Simulation summary

Task: estimate the r2SCAN+SOC result for trigonal Zr6GeSb2 (P31m).
Answer: N(E) within ~0.4 eV of E_F 0.549 states/eV per atom

Q: What does GGA-PBEsol give for a neutral Ti-on-Sn antisite in Ti2NbSn (P4/mmm) (32-atom cell)?
A: The N(E) within ~0.4 eV of E_F is 0.982 states/eV per atom.

Task: estimate the r2SCAN meta-GGA result for neutral antisite Co on the Ti sublattice (Co_Ti) in tetragonal ScTi2Co3 (P4/mmm) (supercell of 24 atoms) (remark: doubtful).
Answer: N(E) within ~0.4 eV of E_F 0.510 states/eV per atom, electron spin polarization in an energy window around E_F 33.03 %, M_tot per cell 11.03 μB and maximum spin magnetic moment on a single atom 2.102 μB

Task: estimate the HSE06 hybrid DFT result for a substitutional C impurity at the P site (C_P) (next to 2 Pd and 2 Si) in orthorhombic PdSi2P3 (Imm2) (on 1 of 15 sublattice sites) (remark: doubtful: the average over energy may be far from the value at the Fermi level itself, and can even change the other way).
Answer: N(E) within ~0.4 eV of E_F 0.077 states/eV per atom

Q: What does r2SCAN meta-GGA give for a neutral Sn-on-K antisite in K2TaSnO6 (Fm-3m) (30-atom cell)?
A: The N(E) within ~0.4 eV of E_F is 0.001 states/eV per atom.

Q: What does GAM give for a substitutional Ca impurity at the Y site (Ca_Y) in cubic YPd7 (Fm-3m) (on 1 of 4 sublattice sites)?
A: The N(E) within ~0.4 eV of E_F is 1.176 states/eV per atom.

Task: estimate the r2SCAN meta-GGA result for a neutral C vacancy (next to 3 Mo and 3 Ta) in Ta2WMoC4 (P3m1) (32-atom cell).
Answer: N(E) within ~0.4 eV of E_F 0.387 states/eV per atom

Task: estimate the SG4 result for cubic MgCu4In (F-43m).
Answer: N(E) within ~0.4 eV of E_F 0.395 states/eV per atom

Q: What does DFT-LDA give for a substitutional Cu impurity at the Ga site (Cu_Ga) in MAX-phase V2GaC (on 1 of 8 sublattice sites)?
A: The N(E) within ~0.4 eV of E_F is 0.586 states/eV per atom.

Task: estimate the HISS result for Sr3CaIr2Au2In8 (Cm).
Answer: N(E) within ~0.4 eV of E_F 0.370 states/eV per atom

Q: What does TASK give for a neutral Zn monovacancy (V_Zn) (14-fold site) in tetragonal RhAu2Zn3 (P4/mmm) (supercell of 24 atoms)?
A: The N(E) within ~0.4 eV of E_F is 0.266 states/eV per atom.

Q: What does DFT-LDA give for rhombohedral silver indium diselenide (R-3m)?
A: The N(E) within ~0.4 eV of E_F is 0.365 states/eV per atom.

Task: estimate the MS-B86bl result for Mg5Pd4In4 (P-1).
Answer: N(E) within ~0.4 eV of E_F 0.268 states/eV per atom

Q: What does HSE06 hybrid DFT give for neutral N in an interstitial position (N_i) in orthorhombic VCr2AlB4 (Pmmm) (supercell of 32 atoms)?
A: The N(E) within ~0.4 eV of E_F is 0.236 states/eV per atom.

Q: What does TM give for Mg substituting for Ti in Ag2Ti2HfS6 (P-31m) (25% Mg)?
A: The N(E) within ~0.4 eV of E_F is 0.445 states/eV per atom.

Q: What does GGA-PBEsol give for Co substituting for Rh in BaRhZn2 (R3m) (1 in 8)?
A: The N(E) within ~0.4 eV of E_F is 0.558 states/eV per atom.

Q: What does r2SCAN meta-GGA give for a neutral Ni monovacancy (V_Ni) in tetragonal LaNiAgSi2 (P4/nmm) (supercell of 30 atoms)?
A: The N(E) within ~0.4 eV of E_F is 0.391 states/eV per atom.

Task: estimate the GGA-PBEsol result for orthorhombic TaNb3N4 (Pmm2).
Answer: N(E) within ~0.4 eV of E_F 0.208 states/eV per atom, G_H 217.6 GPa, Hill Young's modulus E_H 540.1 GPa and Poisson's ratio (Hill) 0.241

Task: estimate the GGA-PBEsol result for Mo substituting for Fe (15-fold site) in Fe5Si3 (P63/mcm) (1 in 20).
Answer: N(E) within ~0.4 eV of E_F 0.899 states/eV per atom, electron spin polarization in an energy window around E_F -29.30 %, M_tot per cell 25.95 μB and maximum spin magnetic moment on a single atom 1.831 μB

Task: estimate the optPBE-vdW result for a neutral Sb vacancy (site 2 of 3) in In7As2Sb5 (C2/m) (42-atom cell).
Answer: N(E) within ~0.4 eV of E_F 0.530 states/eV per atom

Task: estimate the GGA-PBEsol result for a substitutional Co atom (Co_Cr) in bcc chromium metal (3.12% Co doping).
Answer: N(E) within ~0.4 eV of E_F 0.776 states/eV per atom, electron spin polarization in an energy window around E_F 5.99 %, M_tot per cell 2.153 μB and maximum spin magnetic moment on a single atom 1.003 μB

Task: estimate the r2SCAN meta-GGA result for neutral interstitial Ti (Ti_i) in monoclinic Ti3Bi (C2) (supercell of 32 atoms).
Answer: N(E) within ~0.4 eV of E_F 1.025 states/eV per atom

Q: What does r2SCAN meta-GGA give for HfPdGe (Cmc21)?
A: The N(E) within ~0.4 eV of E_F is 0.234 states/eV per atom.

Q: What does HSE06 hybrid DFT give for a substitutional In impurity at the Ta site (In_Ta) (11-fold site) in orthorhombic pentatantalum trisilicide (Fmmm) (on 1 of 20 sublattice sites)?
A: The N(E) within ~0.4 eV of E_F is 0.278 states/eV per atom.